Calculated properties

crystal, symmetry, case, method, remark, result
substitutional Ti on the Se site in freestanding 1T-PtSe2 monolayer, -, -, r2SCAN+rVV10 with spin–orbit coupling, the same atoms are lower as another defect; such values missed their lab check, ε(0/1-) − E_v 1.20 eV; E_c − ε(0/1-) 0.20 eV; (0/-1) charge transition level relative to the vacuum level -4.55 eV
amorphous In-Zn-O with In:Zn = 1:2, -, "Zn atom (bonded to 3 O and 1 H; to 4 O without the defect; 1.76 Å from the defect) at an O vacancy holding one H (charge +1; as H on metal; the missing O was bonded to 1 In and 3 Zn; nearest metals Zn at 1.6 Å, Zn at 2.3 Å, In at 2.3 Å, Zn at 2.9 Å and Zn at 3.6 Å)", r2SCAN meta-GGA, such values missed their lab check; a learned potential made the glass; includes a lasting rearrangement of the glass, ⁶⁷Zn NQCC (C_Q) 13.3 MHz; η_Q 0.80
amorphous HfO2 surface bearing 6.7 OH groups per nm², -, "reaction C6H6N* + H2 → aniline + H* at a full inhibitor layer of aniline (bound by aniline + OH* → C6H6N* + H2O; 4.2 per nm²), 1.19 nm² periodic slab model", r2SCAN+rVV10, one patch of a glass that a learned potential made, interatomic distance across the newly formed H–Hf bond in the relaxed product 1.91 Å
solid Fe(C8H7F3NOS)2(OtBu) (C8H7F3NOS has SMILES Cc1nc(C=C([O-])C(F)(F)F)sc1C), -, 2 formula units per primitive cell of the P-1 molecular crystal, rev-vdW-DF2, this method missed its lab check on differences between like compounds; this functional's sublimation energies depend on the pseudopotentials, static-lattice sublimation energy 182.4 kJ mol⁻¹; Δ_subH at 298 K (approximated by static Δ_subE − 2RT) 177.4 kJ mol⁻¹; crystal dissociation energy into unrelaxed monomers 193.8 kJ mol⁻¹; molecular relaxation energy (gas-phase minimum minus isolated molecule at its crystal geometry) -11.4 kJ mol⁻¹
bare Ir(111) surface, -, "ordered monolayer of the thiol C12H26S (R-SH → RS* + ½ H2, R = dodecyl), molecular coverage 4.49 nm⁻², 2 per periodic cell", BEEF-vdW on rev-vdW-DF2 geometries, not checked against measurements, work function of the unfunctionalized surface 5.72 eV
the reaction BH3* → BH2* + H* on Ru(0001), -, -, optB88-vdW//rev-vdW-DF2, the same calculation in rev-vdW-DF2 missed its lab check, forward activation barrier from the adsorbed reactant 0.32 eV; apparent activation energy relative to the gas-phase reactant -2.44 eV
amorphous Si3N4 with 4.3 F and 4.3 NH per nm², -, "reaction Mo(CO)6 → MoC6O6* (in which the surface's Si-N bond parts), 1.16 nm² cell, gas at 10 Pa", transition-state theory on r2SCAN+rVV10, this method missed its lab check on sticking probabilities; its edge-sharing tetrahedra may be unusually reactive; one patch of a glass that a learned potential made; the slab has a lower form; with estimated vibrations, "log₁₀ of the net reaction rate per surface site (s⁻¹) at 150 °C, side reactions ignored -17.9; log₁₀ of the net reaction rate per surface site (s⁻¹) at 250 °C, side reactions ignored -14.5; log₁₀ of the net reaction rate per surface site (s⁻¹) at 350 °C, side reactions ignored -12.1; log₁₀ of the net reaction rate per surface site (s⁻¹) at 450 °C, side reactions ignored -10.5"
filled skutterudite LaFe4P12, -, structure optimized with r2SCAN, HSE06 hybrid DFT, -, "ρ₀ × λ, isotropic constant electron mean free path 44.0 ×10⁻¹⁶ Ω m²"
wurtzite GaN, P63mc, Pt on Ga's site, r2SCAN with HSE06 band edges, "spin-orbit coupling matters here, and is left out; less sure for a partly filled d or f shell; a charge may not be stable; the host's gap may be too narrow", ε(1-/2-) − E_v 3.10 eV; E_c − ε(1-/2-) 0.11 eV
"initially bare Mo(100), after adsorbing 5.1 N per nm²", -, "removal of one surface atom as Mo(g), 0.79 nm² cell", r2SCAN+rVV10, not checked against measurements; an upper bound; r2SCAN+rVV10's magnetism here may be an artefact, "removal energy at the easiest site found, with any ligands taken from the surface 7.27 eV"
amorphous Ga-Zn-O with Ga:Zn = 1:2, -, "Zn atom (neighbours O at 1.92, 1.97, 2.04 and 2.05 Å; nearest metal Zn at 2.87 Å; 4.65 Å from the defect) at an O vacancy (charge +1; the missing O was bonded to 2 Ga and 2 Zn; nearest metals Zn at 1.7 Å, Ga at 1.8 Å, Ga at 2.2 Å, Zn at 2.9 Å and Ga at 3.6 Å)", r2SCAN meta-GGA, not checked against measurements; a learned potential made the glass; the isotropic part lacks core polarization; this form is never the stable one in HSE06, ⁶⁷Zn Fermi contact coupling constant 16.5 MHz; principal ⁶⁷Zn hyperfine coupling constant of smallest magnitude 15.8 MHz; intermediate-magnitude ⁶⁷Zn A-tensor principal component 15.8 MHz; largest-magnitude ⁶⁷Zn A-tensor principal component 17.8 MHz
a-InGaZnO (In:Ga:Zn = 3:1:2), -, "O atom (of a hydroxyl; neighbours Zn at 1.94 Å (which has 4 O), In at 2.13 Å (6 O), In at 2.31 Å (5 O); H at 1.046 Å; 1.05 Å from the defect) at interstitial H (charge +1; as a hydroxyl; nearest metals Zn at 2.3 Å, Zn at 2.4 Å, In at 2.6 Å, In at 2.6 Å and In at 2.8 Å)", HSE06 ΔSCF on r2SCAN geometries, "a learned potential made the glass; without the cell's charged background, about 0.2 eV higher per unit of positive charge", O 1s core-level shift (CLS) from the mean O binding energy in the pristine film 1.22 eV
the reaction NbCl5(g) + 2 SiCl4(g) + 13/2 H2(g) → NbSi2(s) + 13 HCl(g), -, -, r2SCAN+rVV10//rev-vdW-DF2, "this method missed its lab check, putting depositions too far uphill", "electronic energy change of the reaction, ΔE 8.34 eV; free energy change of the reaction at 200 °C, 1 bar of each gas 5.73 eV; free energy change of the reaction at 300 °C, 1 bar of each gas 5.18 eV; free energy change of the reaction at 400 °C, 1 bar of each gas 4.64 eV"
Si, -, "substitutional Pt (PtSi), charge +1, spin 1/2, about C3v symmetry, nucleus: Si with 4 Si at 2.35 to 2.36 Å, 5.88 Å from the atom with the most spin, mean of 3 alike", r2SCAN on HSE06 geometries, the isotropic part lacks core polarization, A_iso(²⁹Si) -5.91 MHz; anisotropic part b of the silicon-29 hyperfine interaction (where A∥ = a + 2b) -1.40 MHz
monoclinic ZrO2, P21/c, "native O interstitial (O_i), charge -2, atom: Zr with 8 O at 2.06 to 2.39 Å, 2.1 Å from the defect", r2SCAN ΔSCF, "such values missed their lab check, which had only other elements", ΔE_B(Zr 3d) relative to the perfect crystal -0.60 eV; initial-state contribution to the Zr 3d core-level shift relative to the perfect crystal -0.51 eV; screening contribution to the Zr 3d binding-energy shift with respect to the pristine crystal -0.09 eV
electron-impact cracking of OsO2Cl2 gas to OsO2Cl⁺ + Cl + 2e⁻, -, -, B2GP-PLYP-D3(BJ)//ωB97X-D3(BJ), not checked against measurements, thermodynamic threshold (T = 0 K) 12.22 eV